Computed values

Ba3HfZr2O9 (Cmmm), sheared by +1.2% between the [100] and [001] axes by DFT-PBEsol -> mean NN distance 2.257 Å, d_min(Hf–first shell) 2.079 Å, maximum first-shell Hf–neighbour separation r_max 2.088 Å
zinc metasilicate (Imm2), uniaxial ε_[010] = -3%, ε⊥ = 0 by DFT-PBE -> mean NN distance 1.831 Å, d_min(Zn–first shell) 1.981 Å, maximum first-shell Zn–neighbour separation r_max 2.040 Å
rock salt zirconium nitride (Fm-3m), uniaxial ε_[001] = +1.5%, ε⊥ = 0 by DFT-PBEsol -> mean NN distance 2.277 Å, d_min(N–first shell) 2.277 Å, maximum first-shell N–neighbour separation r_max 2.312 Å
MnFeAs (P-62m), +3% biaxial strain in the (10-10) plane, other dimensions held by DFT-PBE -> mean NN distance 2.470 Å, d_min(As–first shell) 2.401 Å, maximum first-shell As–neighbour separation r_max 2.638 Å